{"compound": "tetragonal (P42/nmc) HfO2 with Lu on 6.25% of the cation sites and compensating vacancies on 1.56% of the O sites", "system": "clamped to the polar phase's (111) plane at 0% biaxial strain, in its own lowest orientation, one quasi-random Hf30Lu2O63 cell", "method": "r²SCAN+rVV10", "mean atomic charge of Lu from Bader analysis [e]": 2.24, "mean atomic charge of Hf from Bader analysis [e]": 2.73, "mean atomic charge of O from Bader analysis [e]": -1.37}